{"compound": "tetragonal Hf₂AgCu", "space_group": "P4mm, no. 99", "system": "(110)-oriented surface, 7.0 Å film", "method": "HSE06", "calculated band-gap energy [eV]": 0.00}
{"compound": "MgSc3In2", "space_group": "P-3m1", "system": "(10-10) surface, 4.3 Å film", "method": "PBEsol", "D(E) averaged from about 0.2 eV below to about 0.2 eV above EF [states/eV per atom]": 1.189}
{"compound": "trigonal SrFeRuO₆", "space_group": "P312, no. 149", "method": "r2SCAN", "remark": "doubtful: the gap is so narrow that the bands may be inverted", "CBM effective mass [m_e]": 3.45}
{"compound": "ZnN2O6", "space_group": "Pa-3", "system": "Si substituting for N, 1 in 8", "method": "MACE-MPA-0 (machine-learned potential)", "substitution energy E_sub [eV]": -4.58}
{"compound": "orthorhombic Pb₈SSe₆Te", "space_group": "Cmmm, no. 65", "system": "substitutional antimony on the selenium site (site 2 of 2), 1 in 12", "method": "r2SCAN+rVV10", "remark": "doubtful", "total magnetization of the cell [Bohr magnetons]": 0.333, "largest on-site spin moment [Bohr magnetons]": 0.102}
{"compound": "tetragonal Mg₆CdZnS₈", "space_group": "P4/mmm, no. 123", "system": "substitutional bismuth on the sulfur site (next to 6 Mg), 1 in 16", "method": "r2SCAN+D3(BJ)", "substitution energy E_sub [eV]": 5.30}
{"compound": "monoclinic Fe₂Ir", "space_group": "C2/m, no. 12", "system": "(110)-oriented surface, 10.5 Å film", "method": "HISS", "work function φ [eV]": 4.06}
{"compound": "monoclinic Y₈C₄Bi", "space_group": "C2/m, no. 12", "system": "(110)-oriented surface, 6.9 Å film", "method": "HSE06", "remark": "doubtful: it includes the strain energy of another functional's geometry", "surface energy γ [J m-2]": 1.16}